When lithiophilite (LiMnPO₄) is calculated with HSE06 hybrid DFT (remark: not the ground state), the net magnetic moment is 0.71 μB per atom.

When ZnCr₂O₄ (space group Fd3̄m, no. 227) (-2.4% biaxial strain in the (001) plane) is calculated with DFT (PBEsol) (remark: not the ground state), the net magnetic moment is 0.86 μB per atom.